crystal; symmetry; case; method; remark; result; experimental value
MnFe5Sn2Ge2; Cm; -; MACE-MPA-0 (machine-learned potential); -; volume 15.1 Å³/atom; -
SnCuO2; Pm; -; MACE-MPA-0 (machine-learned potential); -; formation energy -0.99 eV/atom; -
ZnO; F-43m; -; LDA+U; -; computed smallest direct gap 1.493 eV; band gap = 3.27 eV (zinc blende)
RuNi; P4/mmm; -1.5% strain applied along the [100] axis; PET-OMat-S (machine-learned potential); without LO-TO splitting; highest zone-center phonon 232 cm-1; -
ordered Na0.5Li0.5BiO3; R3; -; SevenNet-l3i5 (machine-learned potential); -; formation energy -1.17 eV/atom; -
ordered W0.5Mo0.5Co3; P-6m2; shear strain of +5.4% between the [1-100] and [0001] directions; PBEsol; -; "mean distance to the nearest neighbour 2.422 Å; shortest distance from W to its first shell of neighbours 2.457 Å; longest distance from W to its first shell of neighbours 2.584 Å"; -
PbTiN2; R-3m; pressure: 2 GPa; PBE; -; "density of states within about 0.2 eV of the Fermi level 0.153 states/eV per atom; mean Fermi velocity 2.954 10⁵ m/s"; -
YScInN3; P3m1; -; PBEsol; -; computed smallest direct gap 1.973 eV; -
PbSi5N8; Pm; -; GFN1-xTB (tight binding); doubtful; hole mass (harmonic mean over directions) 2.046 m_e; -
BN; -; isolated sheet; PET-OMAD-S (machine-learned potential); without LO-TO splitting; highest zone-center phonon 1339 cm-1; -
NaNO2; Imm2; +3% shear strain between [001] and [100]; PET-MAD-S 1.6 (machine-learned potential); without LO-TO splitting; highest zone-center phonon 1329 cm-1; unstrained NaNO2 (ferroelectric, Imm2): highest zone-centre phonon = 1320 cm⁻¹ (298 K, A1 internal mode nu1, only TO modes listed)
IrPtSi2; Pmn21; -; PBEsol; -; volume 14.4 Å³/atom; -
MgMnF4; Cmmm; +1% strain applied along the [010] axis; RPBE; -; computed band gap 2.86 eV; -
Bi4AsO4I; C2/m; +1.5% strain applied along the [100] axis; PBEsol; -; "energy relative to the unstrained cell 1.247 meV/atom; uniaxial stress, positive in tension 1.355 GPa"; -
TaNb2W3C5; Cm; -; MACE-MPA-0 (machine-learned potential); -; volume 11.8 Å³/atom; -
Ce2InO2; I4/mmm; -; SevenNet-0 (machine-learned potential); -; bulk modulus 73 GPa; -